First-principles data

W2CoB2 (Immm), (100) surface, 9.5 Å film
functional: PET-OMat-S (machine-learned potential)
surface energy: 3.98 J/m²

CrB-type molybdenum monoboride, (0 0 1) surface, 9.2-Å-thick slab
functional: WC
remark: doubtful: it includes the strain energy of another functional's geometry
surface energy: 3.79 J/m²

IrCoSi2 (P21, No. 4), (0 0 1) surface, 9.2-Å-thick slab
functional: MACE-MPA-0 (machine-learned potential)
surface energy: 1.71 J/m²

TaW5 (P2/m, No. 10), (1 0 0) surface, 5.5-Å-thick slab
functional: EAM (force field)
surface energy: 3.17 J/m²

Ge3Si2C (Imm2), (100) surface, 9.1 Å film
functional: PET-MAD-S 1.6 (machine-learned potential)
surface energy: 1.22 J/m²

HfMoP2 (Imm2, No. 44), (0 1 0) surface, 5.1-Å-thick slab
functional: DFT (PBEsol)
remark: doubtful: it includes the strain energy of another functional's geometry
surface energy: 2.57 J/m²

HfTaNbC3 (I4mm, No. 107), (1 1 0) surface, 4.5-Å-thick slab
functional: MACE-MPA-0 (machine-learned potential)
surface energy: 1.94 J/m²

fluorite-type cobalt disilicide, (1 1 0) surface, 7.6-Å-thick slab
functional: PET-OMat-S (machine-learned potential)
surface energy: 1.62 J/m²

vanadium monoboride (VB) (Fm-3m, No. 225), (1 1 0) surface, 10.6-Å-thick slab
functional: DFT (PBE)
surface energy: 3.95 J/m²

Ti (Fm-3m), (110) surface, 7.2 Å film
functional: PET-OMat-S (machine-learned potential)
surface energy: 1.77 J/m²
experimental value: Ti (phase not stated): mean surface energy 1.7 J/m² (high temperature, printed temperature unit doubtful)

Al6As2PSb3 (Cm, No. 8), (0 1 0) surface, 12.5-Å-thick slab
functional: DFT (PBE)
remark: doubtful: it includes the strain energy of another functional's geometry
surface energy: 0.53 J/m²

IrSi2 (Fm-3m, No. 225), (1 1 1) surface, 9.8-Å-thick slab
functional: vdW-DF-C09
remark: doubtful: it includes the strain energy of another functional's geometry
surface energy: 1.49 J/m²

TiRuO4 (Cmmm), (010) surface, 6.6 Å film
functional: MACE-MPA-0 (machine-learned potential)
surface energy: 0.34 J/m²

RuCoNiCu (I-4m2, No. 119), (1 0 0) surface, 5.3-Å-thick slab
functional: SevenNet-0 (machine-learned potential)
surface energy: 1.84 J/m²

palladium (Pd), (1 1 0) surface, 5.6-Å-thick slab
functional: MEAM (force field)
surface energy: 1.73 J/m²
experimental value: Pd (fcc, Fm-3m): mean surface energy 2.1 J/m²

PbFCl-type PrOCl (P4/nmm), (100) surface, 4.0 Å film
functional: PET-OMat-S (machine-learned potential)
surface energy: 0.42 J/m²

alpha-Zr (P63/mmc), (10-10) surface, 16.5 Å film
functional: DFT (PBE)
remark: doubtful: it includes the strain energy of another functional's geometry
surface energy: 1.64 J/m²
experimental value: Zr (α (hcp), P63/mmc): mean surface energy 1.9 J/m²

RuPt (P-6m2, No. 187), (11-20) surface, 5.5-Å-thick slab
functional: vdW-DF-cx
remark: doubtful: it includes the strain energy of another functional's geometry
surface energy: 2.95 J/m²

Cd2SSe (R3m, No. 160), (11-20) surface, 4.3-Å-thick slab
functional: WC
remark: doubtful: it includes the strain energy of another functional's geometry
surface energy: 0.29 J/m²

Ag2CuSn (P21/m, No. 11), (0 1 0) surface, 4.6-Å-thick slab
functional: PBEsol+D3(BJ)
remark: doubtful: it includes the strain energy of another functional's geometry
surface energy: 1.45 J/m²

MgZnO2 (P4/mmm), (110) surface, 6.4 Å film
functional: DFT (PBEsol)
surface energy: 0.87 J/m²

ZrGeSb (P4/nmm, No. 129), (1 0 1) surface, 13.8-Å-thick slab
functional: optB86b-vdW
remark: doubtful: it includes the strain energy of another functional's geometry
surface energy: 1.40 J/m²

ScAlN2 (R-3m), (11-20) surface, 9.1 Å film
functional: DFT (PBEsol)
surface energy: 2.81 J/m²

tantalum (Ta) (Im-3m, No. 229), (1 1 0) surface, 4.7-Å-thick slab
functional: DFT (PBE)
surface energy: 2.37 J/m²
experimental value: Ta (Im-3m): mean surface energy 2.5 J/m² (at the melting point)